Computed values

Task: estimate the rev-vdW-DF2 result for the band of the O-H stretch of weakly hydrogen-bonded OH bonded to Si (3 modes per cell) at the reacting site after the step O-SiMe3* + SiCl4 → O-SiCl3* + SiMe3Cl (earlier: SiMe3(NMe2) binds at O-H and loses NMe2 as HNMe2) on alpha-cristobalite SiO<sub>2</sub> (101) surface carrying 4.9 × 10¹⁴ single silanols/cm² (1.6 nm² supercell) (remark: such values missed their lab check in r2SCAN+rVV10; the product may have lower forms).
Answer: mean harmonic wavenumber weighted by IR intensity 3620 1/cm

Task: estimate the r²SCAN result for a Ga vacancy near the GaN(0001)/Al<sub>2</sub>SiO<sub>5</sub> interface (in GaN, 6.1 Å from interface 1 (GaN (0001), Ga face, against Al<sub>2</sub>SiO<sub>5</sub>), 4 N neighbours) (remark: one site in one model; the defect moves or rebonds away from this site; not converged with the cell's size; the same calculation in HSE06 missed its lab check).
Answer: +3/0 trap level above the GaN valence band edge 0.17 eV

Q: What does HSE06 on r2SCAN geometries give for an O atom (neighbours Ga at 1.89 Å (which has 4 O), Ga at 1.97 Å (4 O), In at 2.23 Å (6 O), In at 2.43 Å (5 O); 3.97 Å from the defect) at an O vacancy (charge +2; the missing O was bonded to 2 In and 2 Ga; nearest metals Ga at 2.0 Å, Ga at 2.1 Å, In at 2.6 Å, In at 2.7 Å and In at 3.6 Å) in amorphous ternary oxide containing indium and gallium in a mole ratio of 3 to 1 (remark: such values missed their lab check; a learned potential made the glass; the sign means little, as η is near 1)?
A: The C_Q (e²qQ/h) of ¹⁷O is -3.59 MHz and the EFG asymmetry parameter η is 0.94.

Task: estimate the r²SCAN result for a free-standing 1.42 nm thick (100) film of Mo3Al (Pm-3n) (11 atomic layers, both faces Al/Mo-terminated, 300 K, current along the less conductive in-plane <100> axis) (remark: not checked against measurements).
Answer: ballistic conductance per unit width G/W 9.42 G₀/nm, conductance per unit cross-section in the ballistic limit 0.513 ×10¹⁵ S/m², per-area ballistic conductance ratio (G/A)/(G/A)_bulk 0.891 and CRTA conductivity divided by the bulk value at identical τ 0.726

Task: estimate the r2SCAN+rVV10 result for the band of the antisymmetric Mo-O stretch of O bonded to Hf and Mo (2 modes per cell) at the reacting site before the step O-H* + O-MoO2Cl* → (O)2MoO2* + HCl (earlier: MoO2Cl2 binds at O-H and loses Cl as HCl) on hydroxylated monoclinic HfO<sub>2</sub>(-111) slab carrying 2.3 bridging and 2.3 terminal OH groups per square nanometer (1.3 nm² supercell) (remark: other bonds also changed, which the equation doesn't show).
Answer: mean bond length ⟨r⟩ of the stretching bonds 1.774 angstrom and Cartesian force constant of the bonded pair projected onto the bond axis 31.4 eV/Å²

Task: estimate the ωB97M-V/SMD//B3LYP-D4 with no outer waters and a literature proton hydration energy result for the aqueous-phase conversion of [Cd(C<sub>2</sub>H<sub>5</sub>O<sub>7</sub>P<sub>2</sub>)(H<sub>2</sub>O)<sub>4</sub>]⁻ to [Cd(C<sub>2</sub>H<sub>4</sub>O<sub>7</sub>P<sub>2</sub>)(H<sub>2</sub>O)<sub>4</sub>]²⁻ with release of H⁺ (ligand, in any protonation state: 1-hydroxyethane-1,1-diphosphonate) (remark: this method missed its lab check; the method's mean absolute error on like measurements is 4.1 log units).
Answer: acid dissociation constant (pKa) at 25 °C 10.1 and standard reaction Gibbs energy at 25 °C 57.8 kJ/mol

Task: estimate the rev-vdW-DF2 result for an ordered monolayer of the amine C12H27N (R-NH2 → RNH2*, R = dodecyl) on bare β-Ga2O3(010) (4.37 molecules per nm², 3 per cell) (remark: includes a rearrangement of the surface).
Answer: number of gauche dihedrals in the tail chains 0 per cell, average number of bonds anchoring the adsorbate to the surface 1 per molecule and average N–Ga bond length (molecule–surface) 2.03 angstrom

Q: What does HSE06 ΔSCF on r2SCAN+rVV10 geometries give for a surface Ti atom (bonded to 5 O, and to C of the adsorbate; 0.8 Å below the adsorbate-free surface's top heavy atom) beside intact adsorbed CO on bare, unpassivated (101) surface of the anatase polymorph of TiO<sub>2</sub> (adsorbed at an areal density of 0.86/nm²) (remark: its calibration, in a metal, may not carry over; less sure for a transition metal in a compound)?
A: The binding energy E<sub>b</sub> of the titanium 2p3/2 level with respect to the vacuum level of the surface without adsorbates (calibrated to one measured line) is 463.63 eV.

Task: estimate the r²SCAN result for a vacancy of O next to a vacancy of O in HfZrO4 (Pc) (on the O site with 2 Hf + 1 Zr neighbours at a mean 2.11 Å and the O site with 2 Hf + 2 Zr neighbours at a mean 2.19 Å, net spin 0 μB at charge +2 and 1 μB at charge +1).
Answer: configuration coordinate displacement ΔQ for the +2/+1 transition 3.84 amu^½ Å and largest single-atom relaxation between charge states +2 and +1 0.40 angstrom

Task: estimate the optB88-vdW//rev-vdW-DF2 result for NH<sub>3</sub>* → NH<sub>2</sub>* + H* on EtCp-precovered Rh(211) (1.7 EtCp/nm²) (1.78 nm² surface supercell) (remark: not checked against measurements).
Answer: reaction energy for separately adsorbed reactants and products -0.37 eV

Task: estimate the r²SCAN result for the V_N–O complex in ZrN (Fm-3m) (oxygen with 6 Zr in its first coordination shell).
Answer: O Bader charge -1.53 e and O Bader volume 11.8 Å^3

Task: estimate the LAK on r2SCAN geometries result for an O atom (bonded to 1 In, 1 Ga and 1 Zn; 2.60 Å from the defect) at interstitial H (charge -1; as H on metal; nearest metals In at 1.8 Å, Zn at 2.0 Å, In at 2.6 Å, Ga at 3.0 Å and Ga at 3.2 Å) in amorphous mixed oxide of indium, gallium and zinc in the atomic proportions 4:1:1 (remark: such values missed their lab check; a learned potential made the glass; usually not the lowest form at this charge).
Answer: C_Q (e²qQ/h) of ¹⁷O 5.49 MHz